Computed values

| compound | symmetry | functional | result |
|---|---|---|---|
| BaCr2(P2O7)2 | P-1 | r2SCAN+U | net magnetic moment μ 0.00 μ_B/atom |
| NdTe2 (neodymium telluride) | P4/nmm | r2SCAN+rVV10 | formation energy from the elements -1.49 eV per atom |
| Cr2UO6 (chromium uranium oxide) | P-31m | r2SCAN+U and HSE06 | clamped-ion dielectric permittivity ε(∞) 5.87; ionic part of the relative permittivity 8.94; refr. index 2.42; birefringence 0.069; sub-bandgap reflectance 0.173; αel 14.8 Å³ per formula unit |
| Mg4Nb2O9 (magnesium niobium oxide) | P-3c1 | r2SCAN meta-GGA | frequency of the most intense Raman mode 807 cm-1; strongest Raman peak area as % of total spectral area 39; absolute Raman efficiency of the dominant peak 190 ×10⁻⁹ per cm per sr; Raman scattering efficiency integrated over the whole spectrum 490 ×10⁻⁹ per cm per sr; directionally averaged high-frequency permittivity 3.80 |